Calculated properties

rubidium vanadium bromide RbVBr<sub>6</sub> in F-43m, No. 216; GGA-PBEsol; theoretical band gap 0.2 eV
Mg2GeO4 in Fd-3m, at 5 GPa; HSE; theoretical band gap 5.5 eV; vs experiment: Mg2GeO4 (spinel, Fd-3m): optical gap 5.1 eV (film, spectroscopic ellipsometry)